{"compound": "SnSiO4", "space_group": "P21, no. 4", "system": "sheared by +5.4% between the [100] and [010] axes", "method": "r2SCAN meta-GGA", "calculated band gap [eV]": 3.0}